- Sn$_{2}$HfSiO$_{6}$ (space group R3, #146), neutral Hf on the Si site, relative to the pure elements, supercell of 40 atoms: HSE06 (remark: doubtful: it includes the strain energy of another functional's geometry) formation energy E$_{f}$ -2.47 eV
- Al2Nb2C3 (space group C2/m): PET-OMAD-S (machine-learned potential) Hill-averaged shear modulus G$_{H}$ 87.26 GPa, E$_{Hill}$ 225.0 GPa, maximum phonon frequency at Γ (simulation cell) 703.4 1/cm, Poisson's ratio (Hill) 0.289, polycrystalline P-wave velocity 7.229 km/s, shear sound speed (polycrystalline) 3.938 km/s
- zirconium vanadium carbide (Zr$_{3}$V$_{2}$C$_{5}$) (space group C2/m, #12): OFR2 mean density of states in a window of roughly ±0.4 eV centred on E$_{F}$ 0.414 states/eV per atom
- KTaO3 (space group Pm-3m), As substituting for Ta, 25% As: PBEsol (remark: doubtful: two programs disagree under PBEsol) median optical transition energy 6.082 eV